Computed values

Formula  Symmetry  System  Functional  r_min(Ru–Te), charge state q = +1 [Å]  Δr(Ru) from the lattice site, q = +1 [Å]  r_min(Ru–Te), charge state q = 0 [Å]  Δr(Ru) from the lattice site, q = 0 [Å]  r_min(Ru–Te), charge state q = -1 [Å]  Δr(Ru) from the lattice site, q = -1 [Å]
rhombohedral bismuth(III) telluride  R-3m  ruthenium-on-bismuth substitution  r2SCAN+rVV10  2.70  0.27  2.69  0.29  2.68  0.29